{"compound": "clean Rh(111) single-crystal surface", "system": "ordered monolayer of the phosphonic acid C18H39O3P (R-PO(OH)2 → RPO3* + H2, R = octadecyl)", "method": "r2SCAN+rVV10 on rev-vdW-DF2 geometries", "remark": "not checked against measurements; a small difference, which magnifies errors", "incremental reaction energy per added molecule (3.22 → 4.02 nm⁻², negative if exothermic) [eV]": -2.8, "incremental reaction energy per added molecule (4.02 → 4.60 nm⁻², negative if exothermic) [eV]": -2.1}